We ran r²SCAN on an O atom (neighbours Zn at 2.07 Å (which has 4 O), In at 2.20 Å (5 O), In at 2.29 Å (5 O), In at 2.36 Å (5 O); 2.4 Å from the defect) at an O vacancy holding one H (charge -1; as H on metal; the missing O was bonded to 3 In; nearest metals In at 1.9 Å, In at 2.0 Å, In at 2.2 Å, Zn at 3.0 Å and In at 3.1 Å) in InGaZnO4 in the amorphous phase (remark: not checked against measurements; a learned potential made the glass; it may ionize in a larger cell; metals trap two of the electrons, and in HSE06 such forms are almost never as stable as charge +1; without the cell's charged background, about 0.2 eV higher per unit of positive charge; with the core hole its sign may differ) and found that its initial-state O 1s binding-energy shift (relative to its element's mean in the defect-free film) is -0.27 eV and its initial-state O 1s binding-energy shift (relative to the same atom without the defect) is 0.67 eV.